DFT results

formula	symmetry	case	method	remark	result
α-Ga2O3	R-3c	interstitial B	r²SCAN with HSE06 band edges	a lower state may be missing	max. stable charge state q 3 e; q$_{min}$ (lowest stable charge state) 0.00 e
monoclinic hafnium oxide	P2$_{1}$/c	point defect P$_\text{Hf}$	DD-RSH-CAM	this method missed its lab check	max. stable charge state q 1 e; q$_{min}$ (lowest stable charge state) -1 e
GeSi3	P-4m2	Gd on Ge's site, an ordered alloy	HSE	this method missed its lab check	max. stable charge state q 1 e; q$_{min}$ (lowest stable charge state) -1 e
orthorhombic Si$_{2}$CN$_{4}$ (silicon carbodiimide nitride)	Aea2	point defect Mg$_\text{i}$	HSE	a lower state may be missing; the carriers may be the host's own; a further charge may be stable; this method missed its lab check	max. stable charge state q 2 e; q$_{min}$ (lowest stable charge state) 0.00 e
zinc-blende InP	F-43m	W on In's site	DD-RSH-CAM	-	max. stable charge state q 1 e; q$_{min}$ (lowest stable charge state) 0.00 e
3C-SiC	F-43m	Y on C's site	r²SCAN with HSE06 band edges	this method missed its lab check	max. stable charge state q 4 e; q$_{min}$ (lowest stable charge state) 0.00 e
tetragonal perovskite barium titanate	-	point defect Co$_\text{Ti}$	HSE	the perfect host is probably unstable at 0 K; this method missed its lab check	max. stable charge state q 3 e
α-arsenic telluride	C2/m	point defect Ge$_\text{As}$, Wyckoff letter i, multiplicity 4, bonded to 6 Te, mean bond length 2.87 Å	HSE	this method missed its lab check	max. stable charge state q 1 e; q$_{min}$ (lowest stable charge state) -1 e
m-zirconia	-	point defect Sr$_\text{Zr}$	r²SCAN with HSE06 band edges	a further charge may be stable	max. stable charge state q 0.00 e; q$_{min}$ (lowest stable charge state) -2 e
alpha-Al2O3	R-3c	Bi on Al's site	r²SCAN with HSE06 band edges	-	max. stable charge state q 2 e; q$_{min}$ (lowest stable charge state) -2 e
cubic zinc telluride	-	point defect Ru$_\text{Zn}$	HSE	-	max. stable charge state q 1 e; q$_{min}$ (lowest stable charge state) -1 e
ZB gallium arsenide	-	point defect Li$_\text{Ga}$	r²SCAN with HSE06 band edges	a further charge may be stable	max. stable charge state q 0.00 e; q$_{min}$ (lowest stable charge state) -2 e
zincblende cadmium sulfide	F$\bar{4}$3m	point defect Hf$_\text{Cd}$	HSE	a further charge may be stable	max. stable charge state q 2 e; q$_{min}$ (lowest stable charge state) 0.00 e
h-boron nitride	-	point defect Be$_\text{B}$	DD-RSH-CAM	a lower state may be missing; a further charge may be stable; this method missed its lab check	max. stable charge state q 1 e; q$_{min}$ (lowest stable charge state) -1 e
cubic diamond (carbon)	-	point defect Cu$_\text{i}$	DD-RSH-CAM	a lower state may be missing; a further charge may be stable; this method missed its lab check	max. stable charge state q 1 e; q$_{min}$ (lowest stable charge state) -2 e
orthorhombic GeAsSe	Pnna	point defect B$_\text{i}$	DD-RSH-CAM	a charge may not be stable; a lower state may be missing; this method missed its lab check	max. stable charge state q 3 e
trigonal tellurium	-	point defect F$_\text{i}$	r²SCAN+rVV10 with HSE06 band edges	a lower state may be missing; this method missed its lab check	max. stable charge state q 1 e; q$_{min}$ (lowest stable charge state) -1 e
MgZn7Se8	F-43m	Zr on Mg's site, an ordered alloy	HSE	a further charge may be stable	max. stable charge state q 2 e; q$_{min}$ (lowest stable charge state) 0.00 e
1T-hafnium disulfide	-	point defect Mg$_\text{i}$	HSE	a further charge may be stable; a lower state may be missing; this method missed its lab check	max. stable charge state q 2 e; q$_{min}$ (lowest stable charge state) 0.00 e
anatase TiO2	I41/amd	Bi on Ti's site	DD-RSH-CAM	this method missed its lab check	max. stable charge state q 1 e; q$_{min}$ (lowest stable charge state) -1 e
N on Te's site in free-standing monolayer 2H-MoTe2	-	-	dielectric-dependent range-separated hybrid r²SCAN	-	upper limit of the stable charge-state range 1 e; q$_{min}$ (stable charge states) -1 e
2H-molybdenum diselenide	P6$_{3}$/mmc	point defect Ta$_\text{i}$	DD-RSH-CAM	a lower state may be missing; a charge may not be stable; a further charge may be stable; this method missed its lab check	max. stable charge state q 3 e
β-molybdenum disilicide	P6$_{2}$22	point defect Bi$_\text{Si}$	DD-RSH-CAM	a further charge may be stable; this method missed its lab check	max. stable charge state q 1 e; q$_{min}$ (lowest stable charge state) 0.00 e
rhombohedral ZnInGaO$_{4}$ (indium gallium zinc oxide)	R3m	point defect Cr$_\text{Ga}$	DD-RSH-CAM	a charge may not be stable; this method missed its lab check	max. stable charge state q 2 e; q$_{min}$ (lowest stable charge state) -1 e